Computed values

At the DFT-r2SCAN level, BaSr2Au6 (space group P6/mmm) shows an E_f of -0.79 eV per atom.